{"compound": "rock salt CsH", "space_group": "Fm-3m, No. 225", "method": "rev-vdW-DF2", "shear modulus (Hill average) [GPa]": 7.78, "Young's modulus (Hill average) [GPa]": 18.59, "elastic constant C11 [GPa]": 26.82, "elastic constant C12 [GPa]": 1.81, "elastic constant C44 [GPa]": 5.60}
{"compound": "Cd2HgZn3Te6", "space_group": "P3m1, No. 156", "system": "P3m1 order with 10% unlike pairs", "method": "PBE", "remark": "doubtful: it includes the strain energy of another functional's geometry", "formation energy [eV per atom]": -0.36}